compound  symmetry  case  method  remark  result
NiF2(110)  -  reaction Ni* + 2 F* + 2 HBr(g) → Ni vacancy + NiBr2(g) + 2 HF(g) at a top Ni atom (originally bonded to 5 F), 1.20 nm² cell  HSE06-D3(BJ)//r2SCAN+rVV10  r2SCAN+rVV10 missed its lab check on which materials etch  total reaction energy per atom removed 3.64 eV
bilayer of ZrSSe (S-Zr-Se from the bottom) on ZrSSe (Se-Zr-S from the bottom) in AcB BaC stacking  -  sites lettered from the bottom, anions in capitals  DFT-LDA  not checked against measurements  relative stacking energy, referenced to AcB CbA 26.96 meV per unit cell; van der Waals gap (distance between facing atomic planes) 3.299 angstrom
TiSi<sub>2</sub>  Cmcm  Cd<sub>i</sub> center  PBEsol on r2SCAN geometries  not checked against measurements; it pushes an atom of Si off its site  Cd defect formation energy (reference: elemental bulk Cd) 5.66 eV
amorphous multicomponent oxide with In, Ga and Zn cations in a mole ratio of 2:1:3  -  O atom (bonded to 2 In and 2 Zn; 3.86 Å from the defect) at interstitial H (charge -1; as a hydroxyl; nearest metals Zn at 2.4 Å, Ga at 2.4 Å, Zn at 2.4 Å, Zn at 2.7 Å and Ga at 3.1 Å)  r2SCAN meta-GGA  not checked against measurements; a learned potential made the glass; it may ionize in a larger cell; metals trap two of the electrons, and in HSE06 such forms are almost never as stable as charge +1; without the cell's charged background, about 0.2 eV higher per unit of positive charge; with the core hole its sign may differ  initial-state oxygen 1s core-electron binding energy minus its mean value in the film without defects -0.28 eV; initial-state contribution to the O 1s binding energy shift, referenced to the same atom with no defect present 0.06 eV
GaSb  F-43m  under a constant hydrostatic tension of 2 GPa, in tension along [111], other stresses relaxed, stress and strain counted from the hydrostatic state  r2SCAN meta-GGA  -  shortest Ga–Sb bond length at peak stress among bonds present in the unstrained crystal 2.72 angstrom; longest Ga-Sb distance at maximum stress among pairs that are neighbours in the undeformed lattice 3.06 angstrom
a-In-Ga-Zn-O (In:Ga:Zn = 1:1:2) containing an O_i defect  -  at a site where it rests at charge 0 as a peroxide ion, with O bonded to Zn at 1.97 Å, In at 2.17 Å, and O bonded to Zn at 2.06 Å, Zn at 2.06 Å, Zn at 2.41 Å  HSE06 (relaxed in HSE06)  a learned potential made the glass; not checked against measurements, and a related check on crystals missed; one site in one model  (−/0) level's depth below the conduction band minimum 0.33 eV; (2−/−) level's depth below the conduction band minimum 1.32 eV; (2−/0) level relative to the valence band maximum 1.77 eV; (−/0) level relative to the valence band maximum 2.27 eV; (2−/−) level relative to the valence band maximum 1.28 eV
interstitial F near the a-HfO<sub>2</sub>/a-InGaZn<sub>4</sub>O<sub>7</sub> interface  -  1.9 Å into the amorphous HfO2 from interface 1, bonded to 3 Hf at charge +1, bonded to 4 Hf at charge -1  r2SCAN meta-GGA  one site in one model; the glass itself may hold the carrier; includes a wider rearrangement of the stack; involves a charge at which the stack's own anions bond to each other; the defect moves or rebonds away from this site; the same calculation in HSE06 missed its lab check  thermodynamic charge-state transition energy (+1/-1) measured from the valence band top of amorphous InGaZn<sub>4</sub>O<sub>7</sub> 0.41 eV
α-cristobalite SiO<sub>2</sub>(101) surface with 4.9 single silanol groups per nm²  -  band of the bend of OH bonded to C and Hf (mixed with the wag of CH2 bonded to C and O; twist of CH2 bonded to C and O; the higher in wavenumber of 2 such; one mode per cell) at the reacting site after the step O-HfCl3* + glycol → O-HfCl2(OCH2CH2OH)* + HCl (earlier: HfCl4 binds at O-H and loses Cl as HCl), 1.6 nm² cell  DFT (PBEsol)  not checked against measurements; another conformer than in r2SCAN+rVV10; the product may have lower forms; rough, from few k-points  in-plane IR intensity per cell (x + y) 7.1 km/mol
cubic Y<sub>2</sub>O<sub>3</sub>  Ia-3  F<sub>O</sub>–F<sub>O</sub> complex, charge -1, spin 1/2, about C1 symmetry, nucleus: F with 4 Y at 2.34 to 2.49 Å and 1 F at 2.49 Å, part of the defect, 2.34 Å from the atom with the most spin  PBEsol on HSE06 geometries  in a test radical the isotropic part was over 25% off the all-electron value  isotropic part of the fluorine-19 hyperfine coupling 15.4 MHz; anisotropic hf coupling A<sub>aniso</sub> of ¹⁹F (A∥ = A<sub>iso</sub> + 2A_aniso) 2.62 MHz
Sn  I4<sub>1</sub>/amd  white-tin-type structure, in shear on (110) along [001], other stresses relaxed  r2SCAN meta-GGA  past the first instability in r2SCAN  bond length d of the most stretched Sn–Sn pair at a shear strain of 10.5% 3.083 angstrom; bond length d of the most stretched Sn–Sn pair at a shear strain of 12.2% 3.087 angstrom; bond length d of the most stretched Sn–Sn pair at a shear strain of 14% 3.092 angstrom; bond length d of the most stretched Sn–Sn pair at a shear strain of 17.5% 3.096 angstrom
hafnon (HfSiO<sub>4</sub>)  -  Sc<sub>Hf</sub> center, charge +1, spin 1, about C1 symmetry, nucleus: Si with 4 O at 1.60 to 1.71 Å, 1.71 Å from the atom with the most spin  PBEsol on HSE06 geometries  a lower, rearranged state exists; the isotropic part lacks core polarization  isotropic part of the ²⁹Si hyperfine tensor 8.95 MHz; b(²⁹Si) (A∥ = a + 2b) 0.23 MHz
gas-phase abstraction Ir(cod)Cp + CH3 → Ir(cyclo[CH2CH2CHCHCH2CHCHCH])Cp + CH4  -  cod: 1,5-cyclooctadiene  r2SCAN-D4//ωB97X-D3(BJ)  the same calculation in ωB97M-V missed its lab check on activation energies  activation enthalpy ΔH‡ at 298 K for the doublet pathway from isolated reactants 17.9 kJ mol⁻¹